First-principles data

- cubic gallium arsenide, As_Ga-C_As complex, energetically preferred configuration in each charge state: DD-r2SCAN (+/0) donor level above the valence band 0.65 eV, dε(+1/0)/dP, referenced to the VBM 22 meV/GPa, rate of change with pressure of E_C − E_T for the (+1/0) level 92 meV/GPa